First-principles data

Substitutional silver on the tin site (AgSn) in D019 Ni3Sn (1 in every 6 substituted) was studied in r2SCAN+rVV10, where its energy of substitution equals 1.81 eV.